Relaxed structures from a DFT study of the etch step (*N)2SiF2 + Cl(g) → (*N)SiClF2 + *N• (Cl• breaking the Si-N back bond, from the Si side; once the site has reacted with 1 HF; the site also has a dative bond to *NH2) on β-Si3N4(0001) with 6.0 F and 6.0 NH per nm²

They can include metastable forms and reference structures, such as a clean host or a free molecule. Learned potentials proposed many of the starting structures, and made any amorphous part.

A slab (ClF10H28N60Si45, net moment 1 μB), relaxed in r2SCAN+rVV10 with the first 60 atoms held:
144
Lattice="13.1581 0 0 -6.5791 11.3953 0 0 0 22.5" pbc="T T F"
H 10.907 0.976 6
H 6.859 1.361 6
H 1.971 1.461 6
H 4.328 4.775 6
H 0.28 5.159 6
H 8.55 5.26 6
H -2.251 8.573 6
H 6.859 8.958 6
H 1.971 9.058 6
H 4.546 1.866 6.36
H -0.657 2.727 6.36
H 9.269 3.005 6.359
H -2.033 5.664 6.36
H 5.922 6.525 6.36
H 2.689 6.803 6.359
H 4.546 9.463 6.36
H -0.657 10.323 6.36
H -3.89 10.602 6.359
N 8.772 0 7.197
Si 10.487 0.212 7.197
Si 7.731 1.379 7.197
Si 1.52 2.207 7.197
N -0.203 2.392 7.197
N 4.609 2.426 7.197
N 8.752 2.779 7.197
N 2.193 3.798 7.197
Si 3.908 4.011 7.197
Si 1.152 5.177 7.197
Si 8.099 6.006 7.197
N -1.97 6.225 7.197
N 6.376 6.191 7.197
N 2.173 6.577 7.197
N -4.386 7.597 7.197
Si -2.672 7.809 7.197
Si 7.731 8.975 7.197
Si 1.52 9.804 7.197
N -0.203 9.989 7.197
N 4.609 10.023 7.197
N -4.406 10.375 7.197
N 4.386 0 8.649
N 10.985 1.02 8.649
N 1.97 1.372 8.649
N 6.783 1.406 8.649
Si 5.059 1.591 8.649
Si -1.152 2.42 8.649
Si 9.251 3.586 8.649
N -2.193 3.799 8.649
N 4.406 4.818 8.649
N 0.203 5.205 8.649
N 8.549 5.171 8.649
Si -1.52 5.389 8.649
Si 5.427 6.218 8.649
Si 2.672 7.384 8.649
N 4.386 7.597 8.649
N -2.173 8.617 8.649
N 1.97 8.969 8.649
N 6.782 9.003 8.649
Si 5.059 9.188 8.649
Si -1.152 10.017 8.649
Si -3.908 11.183 8.649
Si 10.491 0.194 10.086
Si 7.748 1.376 10.088
Si 1.508 2.187 10.147
N -0.224 2.394 10.095
N 4.629 2.421 10.101
N 8.758 2.791 10.102
N 2.192 3.779 10.103
Si 3.902 4 10.088
Si 1.16 5.162 10.096
Si 8.092 6.012 10.094
N -1.939 6.221 10.109
N 6.366 6.191 10.094
N 2.162 6.585 10.096
N -4.38 7.597 10.097
Si -2.665 7.802 10.099
Si 7.749 8.989 10.092
Si 1.504 9.804 10.094
N -0.223 9.987 10.107
N 4.626 10.013 10.098
N -4.395 10.4 10.115
N 2.201 11.387 10.094
N 10.964 1.01 11.54
N 6.817 1.344 11.529
Si -1.208 2.422 11.51
N 4.342 4.862 11.506
N 8.558 5.193 11.541
Si 5.405 6.217 11.547
N -2.211 8.627 11.545
N 1.98 8.985 11.534
N 6.797 8.961 11.528
N 1.903 1.382 11.621
Si 5.104 1.612 11.574
Si 9.23 3.603 11.579
N 10.955 3.812 11.629
N 0.228 5.116 11.558
Si -1.489 5.395 11.584
Si 2.667 7.395 11.556
N 4.38 7.602 11.623
Si 5.084 9.171 11.553
Si -1.177 10.022 11.577
Si -3.923 11.224 11.608
N 4.387 0.028 11.665
N 4.826 2.633 12.911
N 8.719 2.725 12.949
N 6.41 6.187 12.918
N 2.149 6.523 12.924
N -0.155 9.951 12.948
N 4.606 10.061 12.922
Si 10.448 0.182 12.974
Si 7.741 1.348 12.988
N -0.216 2.355 12.97
Si 3.919 4.054 12.971
Si 1.21 5.12 12.993
Si 8.088 6.008 12.992
N -1.957 6.286 12.957
Si -2.694 7.808 12.995
Si 7.726 8.92 12.983
Si 1.528 9.798 12.986
N -4.474 10.309 12.955
N 8.771 7.573 13.126
N 2.189 11.374 13.123
N 2.238 3.756 13.153
Si 1.686 2.12 13.299
H -0.51 1.511 13.469
H -0.583 3.046 13.657
F 2.962 1.223 13.846
H 4.852 2.117 13.782
H 9.207 3.001 13.81
H -1.956 5.725 13.818
H 5.929 6.321 13.799
H 2.54 6.843 13.802
H 4.692 9.565 13.801
H -0.622 10.172 13.82
H -4.033 10.594 13.822
F 4.35 4.936 14.227
F 6.75 8.904 14.241
F 2.027 8.971 14.248
F 10.992 0.931 14.262
F 6.785 1.298 14.257
F 0.283 5.158 14.27
F 8.472 5.184 14.279
F -2.243 8.668 14.255
F 1.077 1.918 14.811
Cl -2.21 3.834 15.104

A slab (ClF10H28N60Si45, net moment 1 μB), relaxed in r2SCAN+rVV10 with the first 60 atoms held:
144
Lattice="13.1581 0 0 -6.5791 11.3953 0 0 0 22.5" pbc="T T F"
H 10.907 0.976 6
H 6.859 1.361 6
H 1.971 1.461 6
H 4.328 4.775 6
H 0.28 5.159 6
H 8.55 5.26 6
H -2.251 8.573 6
H 6.859 8.958 6
H 1.971 9.058 6
H 4.546 1.866 6.36
H -0.657 2.727 6.36
H 9.269 3.005 6.359
H -2.033 5.664 6.36
H 5.922 6.525 6.36
H 2.689 6.803 6.359
H 4.546 9.463 6.36
H -0.657 10.323 6.36
H -3.89 10.602 6.359
N 8.772 0 7.197
Si 10.487 0.212 7.197
Si 7.731 1.379 7.197
Si 1.52 2.207 7.197
N -0.203 2.392 7.197
N 4.609 2.426 7.197
N 8.752 2.779 7.197
N 2.193 3.798 7.197
Si 3.908 4.011 7.197
Si 1.152 5.177 7.197
Si 8.099 6.006 7.197
N -1.97 6.225 7.197
N 6.376 6.191 7.197
N 2.173 6.577 7.197
N -4.386 7.597 7.197
Si -2.672 7.809 7.197
Si 7.731 8.975 7.197
Si 1.52 9.804 7.197
N -0.203 9.989 7.197
N 4.609 10.023 7.197
N -4.406 10.375 7.197
N 4.386 0 8.649
N 10.985 1.02 8.649
N 1.97 1.372 8.649
N 6.783 1.406 8.649
Si 5.059 1.591 8.649
Si -1.152 2.42 8.649
Si 9.251 3.586 8.649
N -2.193 3.799 8.649
N 4.406 4.818 8.649
N 0.203 5.205 8.649
N 8.549 5.171 8.649
Si -1.52 5.389 8.649
Si 5.427 6.218 8.649
Si 2.672 7.384 8.649
N 4.386 7.597 8.649
N -2.173 8.617 8.649
N 1.97 8.969 8.649
N 6.782 9.003 8.649
Si 5.059 9.188 8.649
Si -1.152 10.017 8.649
Si -3.908 11.183 8.649
Si 10.492 0.193 10.086
Si 7.748 1.376 10.088
Si 1.507 2.185 10.147
N -0.224 2.395 10.094
N 4.63 2.422 10.101
N 8.757 2.79 10.101
N 2.192 3.778 10.104
Si 3.902 4 10.088
Si 1.161 5.161 10.095
Si 8.091 6.012 10.094
N -1.939 6.222 10.108
N 6.365 6.191 10.095
N 2.162 6.585 10.097
N -4.38 7.597 10.099
Si -2.665 7.803 10.098
Si 7.749 8.989 10.092
Si 1.505 9.803 10.094
N -0.222 9.986 10.106
N 4.626 10.012 10.099
N -4.394 10.399 10.115
N 2.202 11.386 10.095
N 10.968 1.011 11.539
N 6.818 1.343 11.529
Si -1.21 2.427 11.505
N 4.339 4.862 11.507
N 8.557 5.193 11.54
Si 5.405 6.216 11.55
N -2.211 8.628 11.545
N 1.981 8.985 11.535
N 6.798 8.961 11.529
N 1.899 1.377 11.621
Si 5.107 1.612 11.573
Si 9.23 3.603 11.576
N 10.952 3.814 11.624
N 0.228 5.115 11.555
Si -1.49 5.394 11.58
Si 2.666 7.394 11.558
N 4.379 7.602 11.629
Si 5.084 9.172 11.556
Si -1.175 10.023 11.577
Si -3.922 11.223 11.607
N 4.388 0.029 11.664
N 4.832 2.636 12.91
N 8.722 2.725 12.948
N 6.412 6.183 12.921
N 2.143 6.52 12.926
N -0.154 9.952 12.949
N 4.609 10.066 12.925
Si 10.45 0.186 12.973
Si 7.743 1.349 12.988
N -0.22 2.376 12.967
Si 3.919 4.052 12.972
Si 1.209 5.113 12.99
Si 8.09 6.007 12.99
N -1.955 6.287 12.956
Si -2.693 7.809 12.996
Si 7.728 8.92 12.984
Si 1.529 9.799 12.986
N -4.47 10.308 12.956
N 8.772 7.573 13.127
N 2.191 11.375 13.125
N 2.238 3.751 13.159
Si 1.688 2.111 13.293
H -0.529 1.55 13.487
H -0.564 3.091 13.631
F 2.973 1.229 13.844
H 4.86 2.12 13.781
H 9.223 2.99 13.804
H -1.935 5.734 13.822
H 5.932 6.326 13.8
H 2.544 6.833 13.803
H 4.686 9.565 13.803
H -0.62 10.181 13.819
H -4.029 10.593 13.822
F 4.347 4.937 14.228
F 6.752 8.903 14.242
F 2.03 8.971 14.247
F 10.991 0.948 14.258
F 6.788 1.299 14.257
F 0.268 5.133 14.259
F 8.484 5.183 14.275
F -2.241 8.664 14.257
F 1.066 1.875 14.795
Cl 10.895 3.871 15.196

A slab (ClF10H28N60Si45, net moment 1 μB), relaxed in r2SCAN+rVV10 with the first 60 atoms held:
144
Lattice="13.1581 0 0 -6.5791 11.3953 0 0 0 22.5" pbc="T T F"
H 10.907 0.976 6
H 6.859 1.361 6
H 1.971 1.461 6
H 4.328 4.775 6
H 0.28 5.159 6
H 8.55 5.26 6
H -2.251 8.573 6
H 6.859 8.958 6
H 1.971 9.058 6
H 4.546 1.866 6.36
H -0.657 2.727 6.36
H 9.269 3.005 6.359
H -2.033 5.664 6.36
H 5.922 6.525 6.36
H 2.689 6.803 6.359
H 4.546 9.463 6.36
H -0.657 10.323 6.36
H -3.89 10.602 6.359
N 8.772 0 7.197
Si 10.487 0.212 7.197
Si 7.731 1.379 7.197
Si 1.52 2.207 7.197
N -0.203 2.392 7.197
N 4.609 2.426 7.197
N 8.752 2.779 7.197
N 2.193 3.798 7.197
Si 3.908 4.011 7.197
Si 1.152 5.177 7.197
Si 8.099 6.006 7.197
N -1.97 6.225 7.197
N 6.376 6.191 7.197
N 2.173 6.577 7.197
N -4.386 7.597 7.197
Si -2.672 7.809 7.197
Si 7.731 8.975 7.197
Si 1.52 9.804 7.197
N -0.203 9.989 7.197
N 4.609 10.023 7.197
N -4.406 10.375 7.197
N 4.386 0 8.649
N 10.985 1.02 8.649
N 1.97 1.372 8.649
N 6.783 1.406 8.649
Si 5.059 1.591 8.649
Si -1.152 2.42 8.649
Si 9.251 3.586 8.649
N -2.193 3.799 8.649
N 4.406 4.818 8.649
N 0.203 5.205 8.649
N 8.549 5.171 8.649
Si -1.52 5.389 8.649
Si 5.427 6.218 8.649
Si 2.672 7.384 8.649
N 4.386 7.597 8.649
N -2.173 8.617 8.649
N 1.97 8.969 8.649
N 6.782 9.003 8.649
Si 5.059 9.188 8.649
Si -1.152 10.017 8.649
Si -3.908 11.183 8.649
N 8.769 0.006 10.099
Si 10.486 0.206 10.091
Si 7.739 1.391 10.093
Si 1.513 2.212 10.097
N -0.216 2.383 10.107
N 4.616 2.415 10.107
N 8.754 2.799 10.104
N 2.201 3.797 10.15
Si 3.914 4.003 10.104
Si 1.158 5.184 10.11
Si 8.087 6.004 10.092
N -1.935 6.218 10.11
N 6.356 6.176 10.103
N 2.173 6.592 10.099
N 8.775 7.587 10.102
Si -2.666 7.797 10.094
Si 7.74 8.97 10.09
Si 1.512 9.814 10.087
N -0.216 9.984 10.102
N 4.621 10.017 10.1
N -4.39 10.366 10.102
N 10.94 1.035 11.531
N 2.012 1.349 11.474
N 6.794 1.389 11.539
N 8.575 5.199 11.534
N -2.212 8.636 11.534
N 1.999 9.005 11.528
N 6.793 8.966 11.531
Si 5.078 1.593 11.574
Si -1.166 2.419 11.575
Si 9.246 3.607 11.571
N 4.355 4.829 11.559
N 0.238 5.155 11.572
Si -1.489 5.386 11.582
Si 5.416 6.216 11.571
Si 2.664 7.411 11.556
Si 5.079 9.19 11.565
Si -1.149 9.999 11.572
Si -3.879 11.182 11.566
N 4.411 0 11.681
N -2.195 3.808 11.661
N 4.384 7.603 11.661
H 0.648 1.791 12.837
N -0.158 2.404 12.941
N 4.573 2.496 12.94
N 8.694 2.749 12.948
N 6.458 6.201 12.922
N -1.982 6.303 12.939
N 2.119 6.558 12.925
N -0.133 9.937 12.947
N 4.612 10.101 12.937
N -4.488 10.362 12.941
Si 10.458 0.232 12.973
Si 7.729 1.359 12.984
Si 3.934 4.063 13.042
Si 1.145 5.176 13.048
Si 8.139 6.034 12.973
Si -2.689 7.839 12.983
Si 7.726 8.958 12.979
Si 1.553 9.814 12.98
N 8.767 0.004 13.129
N -4.379 7.616 13.13
N 2.27 3.952 13.564
H 4.593 1.949 13.793
H -0.635 2.247 13.817
H 9.134 3.037 13.814
H -1.922 5.798 13.814
H 5.999 6.423 13.796
H 2.627 6.797 13.769
H 4.644 9.583 13.807
H -0.603 10.168 13.813
H -4.17 10.751 13.82
F 6.758 1.339 14.248
F 4.593 4.906 14.225
F 8.619 5.211 14.249
F 2.064 8.998 14.249
F 10.916 1.049 14.265
F 0.132 5.295 14.267
F -2.219 8.673 14.256
F 6.77 8.945 14.254
F 2.063 1.382 14.506
Si 1.985 2.921 14.885
F 0.604 3.111 15.609
Cl 3.408 3.1 16.326

A slab (ClF10H28N60Si45, net moment 1 μB), relaxed in r2SCAN+rVV10 with the first 60 atoms held:
144
Lattice="13.1581 0 0 -6.5791 11.3953 0 0 0 22.5" pbc="T T F"
H 10.907 0.976 6
H 6.859 1.361 6
H 1.971 1.461 6
H 4.328 4.775 6
H 0.28 5.159 6
H 8.55 5.26 6
H -2.251 8.573 6
H 6.859 8.958 6
H 1.971 9.058 6
H 4.546 1.866 6.36
H -0.657 2.727 6.36
H 9.269 3.005 6.359
H -2.033 5.664 6.36
H 5.922 6.525 6.36
H 2.689 6.803 6.359
H 4.546 9.463 6.36
H -0.657 10.323 6.36
H -3.89 10.602 6.359
N 8.772 0 7.197
Si 10.487 0.212 7.197
Si 7.731 1.379 7.197
Si 1.52 2.207 7.197
N -0.203 2.392 7.197
N 4.609 2.426 7.197
N 8.752 2.779 7.197
N 2.193 3.798 7.197
Si 3.908 4.011 7.197
Si 1.152 5.177 7.197
Si 8.099 6.006 7.197
N -1.97 6.225 7.197
N 6.376 6.191 7.197
N 2.173 6.577 7.197
N -4.386 7.597 7.197
Si -2.672 7.809 7.197
Si 7.731 8.975 7.197
Si 1.52 9.804 7.197
N -0.203 9.989 7.197
N 4.609 10.023 7.197
N -4.406 10.375 7.197
N 4.386 0 8.649
N 10.985 1.02 8.649
N 1.97 1.372 8.649
N 6.783 1.406 8.649
Si 5.059 1.591 8.649
Si -1.152 2.42 8.649
Si 9.251 3.586 8.649
N -2.193 3.799 8.649
N 4.406 4.818 8.649
N 0.203 5.205 8.649
N 8.549 5.171 8.649
Si -1.52 5.389 8.649
Si 5.427 6.218 8.649
Si 2.672 7.384 8.649
N 4.386 7.597 8.649
N -2.173 8.617 8.649
N 1.97 8.969 8.649
N 6.782 9.003 8.649
Si 5.059 9.188 8.649
Si -1.152 10.017 8.649
Si -3.908 11.183 8.649
Si 10.493 0.187 10.087
Si 7.752 1.369 10.083
Si 1.51 2.19 10.146
N -0.224 2.398 10.093
N 4.63 2.428 10.093
N 8.763 2.787 10.102
N 2.195 3.781 10.105
Si 3.906 4.005 10.094
Si 1.166 5.164 10.095
Si 8.086 6.015 10.094
N -1.944 6.221 10.108
N 6.36 6.191 10.102
N 2.166 6.589 10.104
N -4.385 7.598 10.097
Si -2.671 7.804 10.094
Si 7.742 8.989 10.097
Si 1.507 9.797 10.1
N -0.218 9.984 10.099
N 4.629 10.008 10.105
N -4.402 10.398 10.107
N 2.205 11.381 10.093
N 10.966 1.009 11.539
N 6.816 1.333 11.515
Si -1.215 2.423 11.499
N 4.348 4.858 11.521
N 8.556 5.196 11.538
N -2.215 8.636 11.53
N 6.798 8.968 11.541
N 4.384 0.032 11.624
N 1.907 1.379 11.615
Si 5.108 1.605 11.553
Si 9.226 3.608 11.572
N 0.231 5.115 11.551
Si -1.484 5.398 11.576
Si 5.414 6.214 11.575
Si 2.657 7.388 11.585
N 4.378 7.602 11.648
N 1.968 8.979 11.55
Si 5.082 9.181 11.581
Si -1.185 10.03 11.557
Si -3.917 11.224 11.588
N 10.952 3.816 11.653
N 4.828 2.604 12.893
N 8.695 2.727 12.936
N -1.941 6.312 12.942
N -0.183 9.989 12.93
N -4.431 10.31 12.936
Si 10.44 0.187 12.979
Si 7.727 1.336 12.975
N -0.209 2.364 12.952
Si 3.935 4.026 12.98
Si 1.213 5.102 12.989
Si 8.104 6.016 12.993
N 6.424 6.176 12.952
N 2.13 6.515 12.96
Si -2.694 7.832 12.981
Si 7.743 8.944 12.991
Si 1.493 9.802 12.995
N 4.61 10.075 12.954
N 8.778 7.581 13.123
N 2.181 11.373 13.118
N 2.242 3.743 13.157
Si 1.707 2.099 13.285
H -0.535 1.565 13.501
H -0.469 3.125 13.584
H 4.862 2.09 13.764
H 9.06 3.063 13.82
H -1.86 5.822 13.825
H 5.941 6.465 13.81
H 2.637 6.783 13.814
H 4.57 9.5 13.805
H -0.655 10.178 13.806
H -4.01 10.611 13.807
F 2.976 1.217 13.854
F 10.935 1.046 14.233
F 0.179 5.013 14.21
F 8.622 5.174 14.24
F 6.791 1.313 14.259
F 4.39 4.818 14.267
F -2.229 8.662 14.255
F 1.877 8.996 14.291
F 6.836 8.994 14.278
F 1.065 1.883 14.787
Cl 4.35 7.627 15.148

A slab (ClF10H28N60Si45, net moment 1 μB), relaxed in r2SCAN+rVV10 with the first 60 atoms held:
144
Lattice="13.1581 0 0 -6.5791 11.3953 0 0 0 22.5" pbc="T T F"
H 10.907 0.976 6
H 6.859 1.361 6
H 1.971 1.461 6
H 4.328 4.775 6
H 0.28 5.159 6
H 8.55 5.26 6
H -2.251 8.573 6
H 6.859 8.958 6
H 1.971 9.058 6
H 4.546 1.866 6.36
H -0.657 2.727 6.36
H 9.269 3.005 6.359
H -2.033 5.664 6.36
H 5.922 6.525 6.36
H 2.689 6.803 6.359
H 4.546 9.463 6.36
H -0.657 10.323 6.36
H -3.89 10.602 6.359
N 8.772 0 7.197
Si 10.487 0.212 7.197
Si 7.731 1.379 7.197
Si 1.52 2.207 7.197
N -0.203 2.392 7.197
N 4.609 2.426 7.197
N 8.752 2.779 7.197
N 2.193 3.798 7.197
Si 3.908 4.011 7.197
Si 1.152 5.177 7.197
Si 8.099 6.006 7.197
N -1.97 6.225 7.197
N 6.376 6.191 7.197
N 2.173 6.577 7.197
N -4.386 7.597 7.197
Si -2.672 7.809 7.197
Si 7.731 8.975 7.197
Si 1.52 9.804 7.197
N -0.203 9.989 7.197
N 4.609 10.023 7.197
N -4.406 10.375 7.197
N 4.386 0 8.649
N 10.985 1.02 8.649
N 1.97 1.372 8.649
N 6.783 1.406 8.649
Si 5.059 1.591 8.649
Si -1.152 2.42 8.649
Si 9.251 3.586 8.649
N -2.193 3.799 8.649
N 4.406 4.818 8.649
N 0.203 5.205 8.649
N 8.549 5.171 8.649
Si -1.52 5.389 8.649
Si 5.427 6.218 8.649
Si 2.672 7.384 8.649
N 4.386 7.597 8.649
N -2.173 8.617 8.649
N 1.97 8.969 8.649
N 6.782 9.003 8.649
Si 5.059 9.188 8.649
Si -1.152 10.017 8.649
Si -3.908 11.183 8.649
Si 10.494 0.188 10.087
Si 7.751 1.37 10.083
Si 1.509 2.189 10.145
N -0.224 2.398 10.093
N 4.63 2.426 10.095
N 8.762 2.787 10.103
N 2.194 3.781 10.106
Si 3.906 4.005 10.092
Si 1.165 5.166 10.094
Si 8.086 6.015 10.092
N -1.943 6.221 10.108
N 6.361 6.189 10.1
N 2.165 6.588 10.102
N -4.384 7.598 10.098
Si -2.67 7.805 10.094
Si 7.743 8.99 10.096
Si 1.507 9.797 10.098
N -0.219 9.984 10.101
N 4.628 10.008 10.103
N -4.4 10.398 10.109
N 2.205 11.382 10.095
N 10.969 1.007 11.54
N 6.815 1.331 11.516
Si -1.214 2.424 11.499
N 4.346 4.86 11.517
N 8.556 5.198 11.538
N -2.216 8.637 11.532
N 1.97 8.978 11.546
N 6.795 8.968 11.537
N 4.385 0.031 11.638
N 1.908 1.379 11.616
Si 5.107 1.607 11.557
Si 9.226 3.609 11.572
N 0.231 5.116 11.552
Si -1.484 5.399 11.576
Si 5.412 6.217 11.568
Si 2.662 7.386 11.58
N 4.379 7.601 11.641
Si 5.079 9.175 11.573
Si -1.181 10.029 11.561
Si -3.918 11.222 11.592
N 10.952 3.816 11.654
N 4.832 2.613 12.897
N 8.694 2.729 12.937
N 6.423 6.178 12.946
N -1.944 6.312 12.943
N -0.174 9.979 12.935
N 4.601 10.067 12.949
N -4.446 10.312 12.943
Si 10.443 0.186 12.977
Si 7.728 1.338 12.975
N -0.208 2.368 12.952
Si 3.933 4.034 12.977
Si 1.212 5.103 12.989
Si 8.103 6.017 12.992
N 2.133 6.516 12.959
Si -2.695 7.833 12.982
Si 7.733 8.939 12.988
Si 1.505 9.802 12.991
N 8.775 7.583 13.126
N 2.184 11.376 13.12
N 2.243 3.745 13.161
Si 1.709 2.099 13.284
H -0.532 1.569 13.501
H -0.468 3.129 13.582
H 4.86 2.097 13.767
H 9.058 3.066 13.82
H -1.861 5.822 13.825
H 5.947 6.472 13.802
H 2.624 6.794 13.816
H 4.559 9.49 13.792
H -0.644 10.185 13.808
H -4.015 10.605 13.812
F 2.981 1.22 13.854
F 10.943 1.037 14.235
F 0.181 5.018 14.211
F 8.615 5.176 14.243
F 6.791 1.311 14.259
F 4.388 4.848 14.256
F -2.231 8.665 14.255
F 1.927 8.997 14.28
F 6.801 8.962 14.264
F 1.065 1.874 14.784
Cl 4.29 7.493 15.368

A slab (ClF10H28N60Si45, net moment 1 μB), relaxed in r2SCAN+rVV10 with the first 60 atoms held:
144
Lattice="13.1581 0 0 -6.5791 11.3953 0 0 0 22.5" pbc="T T F"
H 10.907 0.976 6
H 6.859 1.361 6
H 1.971 1.461 6
H 4.328 4.775 6
H 0.28 5.159 6
H 8.55 5.26 6
H -2.251 8.573 6
H 6.859 8.958 6
H 1.971 9.058 6
H 4.546 1.866 6.36
H -0.657 2.727 6.36
H 9.269 3.005 6.359
H -2.033 5.664 6.36
H 5.922 6.525 6.36
H 2.689 6.803 6.359
H 4.546 9.463 6.36
H -0.657 10.323 6.36
H -3.89 10.602 6.359
N 8.772 0 7.197
Si 10.487 0.212 7.197
Si 7.731 1.379 7.197
Si 1.52 2.207 7.197
N -0.203 2.392 7.197
N 4.609 2.426 7.197
N 8.752 2.779 7.197
N 2.193 3.798 7.197
Si 3.908 4.011 7.197
Si 1.152 5.177 7.197
Si 8.099 6.006 7.197
N -1.97 6.225 7.197
N 6.376 6.191 7.197
N 2.173 6.577 7.197
N -4.386 7.597 7.197
Si -2.672 7.809 7.197
Si 7.731 8.975 7.197
Si 1.52 9.804 7.197
N -0.203 9.989 7.197
N 4.609 10.023 7.197
N -4.406 10.375 7.197
N 4.386 0 8.649
N 10.985 1.02 8.649
N 1.97 1.372 8.649
N 6.783 1.406 8.649
Si 5.059 1.591 8.649
Si -1.152 2.42 8.649
Si 9.251 3.586 8.649
N -2.193 3.799 8.649
N 4.406 4.818 8.649
N 0.203 5.205 8.649
N 8.549 5.171 8.649
Si -1.52 5.389 8.649
Si 5.427 6.218 8.649
Si 2.672 7.384 8.649
N 4.386 7.597 8.649
N -2.173 8.617 8.649
N 1.97 8.969 8.649
N 6.782 9.003 8.649
Si 5.059 9.188 8.649
Si -1.152 10.017 8.649
Si -3.908 11.183 8.649
N 8.771 0.005 10.1
Si 10.488 0.206 10.092
Si 7.739 1.39 10.093
Si 1.513 2.212 10.097
N -0.216 2.382 10.109
N 4.619 2.416 10.108
N 8.753 2.798 10.103
N 2.201 3.797 10.148
Si 3.914 4.003 10.105
Si 1.158 5.183 10.108
Si 8.087 6.004 10.092
N -1.936 6.219 10.109
N 6.356 6.176 10.103
N 2.173 6.592 10.098
N 8.775 7.587 10.102
Si -2.666 7.797 10.093
Si 7.74 8.97 10.09
Si 1.512 9.813 10.088
N -0.215 9.984 10.102
N 4.622 10.017 10.101
N -4.39 10.366 10.101
N 10.942 1.035 11.534
N 2.016 1.354 11.476
N 6.795 1.385 11.538
N 8.572 5.198 11.534
N -2.213 8.637 11.533
N 1.998 9.003 11.528
N 6.792 8.963 11.53
Si 5.079 1.594 11.575
Si -1.167 2.422 11.578
Si 9.245 3.607 11.57
N 4.355 4.832 11.56
N 0.237 5.149 11.568
Si -1.49 5.386 11.58
Si 5.416 6.217 11.571
Si 2.663 7.408 11.557
Si 5.078 9.189 11.564
Si -1.15 10 11.571
Si -3.879 11.184 11.565
N 4.411 0.001 11.679
N -2.198 3.809 11.658
N 4.383 7.603 11.661
H 0.663 1.825 12.826
N -0.16 2.413 12.947
N 4.585 2.501 12.941
N 8.694 2.747 12.947
N 6.456 6.199 12.924
N -1.985 6.303 12.935
N 2.118 6.548 12.922
N -0.134 9.938 12.946
N 4.613 10.1 12.938
N -4.486 10.361 12.937
Si 10.459 0.229 12.974
Si 7.73 1.357 12.983
Si 3.94 4.065 13.044
Si 1.144 5.163 13.043
Si 8.137 6.033 12.973
Si -2.69 7.839 12.982
Si 7.725 8.958 12.978
Si 1.552 9.812 12.98
N 8.768 0.001 13.13
N -4.38 7.615 13.13
N 2.27 3.945 13.559
H 4.659 1.98 13.807
H -0.633 2.202 13.816
H 9.133 3.036 13.813
H -1.925 5.798 13.81
H 5.996 6.418 13.798
H 2.621 6.79 13.768
H 4.641 9.579 13.806
H -0.604 10.167 13.813
H -4.183 10.759 13.817
F 6.762 1.336 14.249
F 4.587 4.903 14.239
F 8.619 5.211 14.249
F 0.12 5.294 14.25
F 2.062 8.994 14.248
F 10.917 1.047 14.266
F -2.219 8.671 14.255
F 6.771 8.948 14.254
F 1.967 1.353 14.493
Si 2.086 2.888 14.879
F 3.456 2.902 15.679
Cl 0.625 3.226 16.224
